Computed values

compound, case, functional, remark, "number of contacts from film Ga to electrode O, normalized by interface area [per nm²]", minimum Ga(film)–O(electrode) interatomic distance d_min [Å], ⟨d⟩ of Ga(film)–O(electrode) contacts [Å], "number of contacts from film Ga to electrode Ir, normalized by interface area [per nm²]", minimum Ga(film)–Ir(electrode) interatomic distance d_min [Å], ⟨d⟩ of Ga(film)–Ir(electrode) contacts [Å]
a shorted capacitor of wurtzite GaN (0001) between O-ended IrO2(101) electrodes, "8 cation planes thick, rutile IrO2 strained to fit the film, single domain, at the interface that the polarization points away from", r²SCAN+rVV10, not checked against measurements; the electrode is strained by up to 5.6%; an interface reacted, 7.1, 1.91, 2.01, 8.6, 3.01, 3.09